Computed values

Formula, System, Method, Remark, Result
clean W(110), "reaction [C5H4N]* + Hf(MeCp)2Me(OMe) → Me* + [C5H4N]Hf(MeCp)2(OMe)* (Hf(MeCp)2Me(OMe) = methoxo(methyl)bis(methylcyclopentadienyl)hafnium) at a full inhibitor layer of pyridine (bound by pyridine → C5H4N* + ½ H2; 4.7 per nm²), 1.48 nm² cell, gas at 10 Pa", transition-state theory on r²SCAN+rVV10, "not checked against measurements; from a constrained structure, not a true saddle; the final products' energy is unknown; with estimated vibrations", "log₁₀ of the net reaction rate per surface site (s⁻¹) at 150 °C, side reactions ignored -43.1; log₁₀ of the net reaction rate per surface site (s⁻¹) at 250 °C, side reactions ignored -35.8; log₁₀ of the net reaction rate per surface site (s⁻¹) at 350 °C, side reactions ignored -30.9"
"aqueous conversion of [In(NH3)3(H2O)3]³⁺ (octahedral, singlet) to [In(NH3)3(H2O)4]³⁺ (pentagonal bipyramidal, singlet)", balanced by liquid water, ωB97M-V/SMD//B3LYP-D4 with 12 explicit outer waters and a learned potential's vibrations, not checked against measurements; unsure by about 10 kJ/mol, Gibbs energy change under standard-state conditions at 25 °C 3.0 kJ/mol
"rearranged form of bare C54-TiSi2(001), after adsorbing 0.6 H per nm²", 1.57 nm² cell, r²SCAN+rVV10, -, "average Bader charge, before surface modification, on surface Si atoms that receive 1 added H -0.52 e; post-modification mean Bader charge of surface Si bound to 1 added H 0.14 e; mean length of the intact back bonds to Si, Ti before the modification (surface Si bonded to 1 H of the added atoms) 2.619 Å; mean length of the intact back bonds to Si, Ti after the modification (surface Si bonded to 1 H of the added atoms) 2.604 Å"
Rh(211) with adsorbed CH₂C(O)CCHCHC, -, r²SCAN+rVV10//rev-vdW-DF2, the same calculation in rev-vdW-DF2 missed its lab check; the slab's lower magnetic state isn't used, "ΔEf (vs. CH₄(g), H₂O(g), H₂(g)) 5.97 eV"